Simulation summary

Compound, System, Method, Remark, Energy relative to the average O site (charge +1) [eV]
H interstitial in amorphous Sn-Zn-O (Sn:Zn = 1:1), mean over O sites bonded to 1 Sn + 2 Zn, r2SCAN, a learned potential made the glass; not checked against measurements, -0.38